According to r2SCAN, CaSO3 [P21/m] has an electrons per atom (filled shells, S 3p) of 2.1, a band centre from the valence band top (filled shells, S 3p) of -5.49 eV, an electrons per atom (filled shells, O 2p) of 5.0 and a band centre from the valence band top (filled shells, O 2p) of -3.60 eV.
At the r2SCAN level, CaPt(PO₄)₂ [P-3, No. 147] shows a field gradient Vzz (Ca) of 0.97 ×10²¹ V/m², a field gradient's asymmetry (Ca) of 0.00, a quadrupole coupling size (Ca) of 0.952 MHz, a highest NQR line (Ca) of 0.204 MHz, a field gradient Vzz (P) of -3.08 ×10²¹ V/m² and a field gradient's asymmetry (P) of 0.00.
According to r2SCAN, Mg₂BiS [R-3m, No. 166] has a calculated band gap with spin-orbit coupling of 0.00 eV.
According to r2SCAN, RhZn₇ [Fm-3m, No. 225] has an interband ε2 (3 eV) of 19 and an interband ε2 (5 eV) of 6.8.
At the r2SCAN level, Ca₃Cu₂Au₄ [C2/m, No. 12] shows a volume of 21.2 Å³/atom.
According to r2SCAN+rVV10, YbYCl6 [C2] has a nearest neighbours (Yb–Cl) of 2.60 Å and a nearest neighbours (Y–Cl) of 2.64 Å.
At the r2SCAN level, InAlRuO₆ [P-31c, No. 163] shows a net magnetic moment of 0.22 μB/atom.
According to r2SCAN, Ta2Ni9Al [P4/mmm] has an electrons per atom (filled shells, Ta 5d) of 4.1, a band centre from the Fermi level (filled shells, Ta 5d) of -4.23 eV, an electrons per atom (filled shells, Ni 3d) of 8.8, a band centre from the Fermi level (filled shells, Ni 3d) of -2.80 eV, an electrons per atom (filled shells, Al 3p) of 2.6 and a band centre from the Fermi level (filled shells, Al 3p) of -4.56 eV.